Calculations on the (100) surface of NaLiZnO2 (C2/m) (21.1 Å film) with r2SCAN+D3(BJ) yield a conduction band minimum below the vacuum level of 1.85 eV.
With mBEEF, we obtain for a sheet of HfZrSSe3 (Cm) (2 layers) (remark: doubtful) a conduction band minimum below the vacuum level of 5.30 eV.
With r²SCAN, we obtain for GaAl4P4As(010) (Cm) (3.9 Å film) a conduction band minimum below the vacuum level of 3.64 eV.
Calculations on a sheet of MgTe (R-3m) (1 layer) with PBEsol+D3(BJ) yield a conduction band minimum below the vacuum level of 3.21 eV.
With GGA-PBEsol, we obtain for an atomically thin sheet of Bi2Sb2S3Se3 (Pmc21) (2 layers) (remark: doubtful) a conduction band minimum below the vacuum level of 4.41 eV.
Calculations on Sn3SeTe2(11-20) (P-3m1) (4.4 Å film) with r²SCAN yield a conduction band minimum below the vacuum level of 3.66 eV.
With GGA-PBEsol, we obtain for NaBaHgBi(110) (F-43m) (5.7 Å film) a conduction band minimum below the vacuum level of 2.50 eV.
With r²SCAN, we obtain for Rb2MoO2S2(001) (C2/c) (12.7 Å film) a conduction band minimum below the vacuum level of 3.32 eV.